CuBSSe (I212121), Al substituting for B, 1 in 10 by SevenNet-0+D3(BJ) (machine-learned potential) => substitution energy -1.2 eV
tetragonal CaRu₂As₂ (I4/mmm), As-site Sb, sublattice concentration 1/10 by PET-OMAD-S (machine-learned potential) => substitution energy 0.8 eV